## amorphous mixed oxide of indium, gallium and zinc in the atomic proportions 2:1:3, O atom (bonded to 1 In, 1 Ga and 2 Zn; to 1 In, 1 Ga and 1 Zn without the defect; 2.69 Å from the defect) at interstitial H (charge -1; as a hydroxyl; nearest metals Ga at 2.3 Å, Zn at 2.6 Å, Ga at 2.6 Å, In at 2.8 Å and In at 2.8 Å)
r²SCAN results
remark: such values missed their lab check; a learned potential made the glass; metals trap two of the electrons, and in HSE06 such forms are almost never as stable as charge +1; includes a lasting rearrangement of the glass; the sign means little, as η is near 1
¹⁷O C_Q: 2.57 MHz
asymmetry parameter η of the electric field gradient tensor: 0.98

## polar Pca2_1 HfO2(001) slab between the (110) faces of two molybdenum electrodes shorted together, 8 cation planes thick, bcc Mo strained to fit the film, abrupt single-domain model, polarization counted from cubic fluorite, with 1/2 O added for each outermost cation at its top interface, polarized away from the top interface
RPBE on r2SCAN+rVV10 geometries results
remark: the same calculation in HSE06 missed its lab check
Schottky barrier for electrons Φ_Bn (P away from the contact): 1.63 eV
E_C − E_F at the interface that the polarisation points towards: 2.22 eV
hole SBH at the interface on the tail side of the polarization vector: 2.96 eV
hole Schottky barrier height with polarization pointing toward the interface: 2.37 eV

## α-cristobalite SiO2(101) with a single-silanol density of 4.9 nm⁻², band of the rock of CH3 bonded to N (mixed with the antisymmetric deformation of CH3 bonded to N; Si-N stretch of N bonded to two C and Si; the highest in wavenumber of 4 such; one mode per cell) at the reacting site after the step O-SiMe3* + SiH(NMe2)3 → O-SiH(NMe2)2* + SiMe3(NMe2) (earlier: SiMe3(NMe2) binds at O-H and loses NMe2 as HNMe2), 1.6 nm² cell
GGA-PBEsol results
remark: such values missed their lab check in r2SCAN+rVV10; the product may have lower forms
band position (harmonic approximation): 1286 cm⁻¹

## B replacing Si at the NiSi2(111)/TiN(111) coincidence interface (Si-terminated NiSi2, N-terminated TiN), one solute atom per 0.88 nm², matched at 7:12 surface cells, rotated by 10.9°, TiN strained by -2.8% and -2.8%
r²SCAN results
remark: not checked against measurements; an idealized interface, with no sites tried inside the TiN; the conductor would break within itself first; the fracture surfaces are metastable
free-surface segregation energy from a substitutional site in bulk NiSi2 (negative if bound), solute on the NiSi2 fracture surface: -0.97 eV

## clean silver (111) surface, ordered monolayer of the carboxylic acid C7H6O2 (R-COOH → RCOO* + ½ H2, R = phenyl)
r2SCAN+rVV10 on rev-vdW-DF2 geometries results
remark: this kind of calculation missed its lab check
surface density that minimises the energy per adsorbed molecule (3.47, 3.97 and 4.63 compared): 4.63 molecules/nm²

## a-InZnO (In:Zn = 1:3), O atom (bonded to 4 Zn; 2.82 Å from the defect) at an O vacancy holding one H (charge -1; as H on metal; the missing O was bonded to 1 In and 3 Zn; nearest metals Zn at 1.9 Å, Zn at 2.0 Å, Zn at 2.1 Å, In at 2.2 Å and Zn at 3.1 Å)
r²SCAN results
remark: not checked against measurements; a learned potential made the glass; it may ionize in a larger cell; metals trap two of the electrons, and in HSE06 such forms are almost never as stable as charge +1; without the cell's charged background, about 0.2 eV higher per unit of positive charge; with the core hole its sign may differ
ΔE_B(O 1s, initial state) with respect to the pristine-film O average: 0.06 eV
O 1s BE shift (initial state only, same atom, defective minus pristine): -0.05 eV

## (10-10) surface of AlN with one OH group bound to each outermost aluminum atom and one hydrogen atom to each outermost nitrogen atom, intact adsorbed Hf(NMe2)4, coverage 1.08 per nm²
r2SCAN on r2SCAN+rVV10 geometries results
remark: the surface is metastable, as it has a lower form; at best metastable, as a reacted form is lower
ΔVL on adsorption with respect to the adsorbate-free substrate: 0.27 eV

## amorphous Al2O3 with a surface OH density of 7.2 nm⁻², surface O atom (bonded to H and Al, and to Mo of the adsorbate; 0.6 Å below the adsorbate-free surface's top heavy atom) beside reacted Mo(NtBu)2(NMe2)2 (turned into C12H31MoN4 (with H from the slab, on O)), coverage 0.45 per nm²
r2SCAN ΔSCF on r2SCAN+rVV10 geometries results
remark: its lab check passed, but had no case like this; one small patch, and a learned potential made the glass; the surface is metastable, as it has a lower form; other products may be lower
binding energy E_b of the oxygen 1s level with respect to the vacuum level of the surface without adsorbates (calibrated to one measured line): 536.95 eV
ΔBE(O 1s) vs. the substrate peak: 0.92 eV
initial-state part of BE(O 1s) − BE(substrate O 1s): 0.69 eV
relaxation contribution to the O 1s chemical shift with respect to the substrate peak: 0.23 eV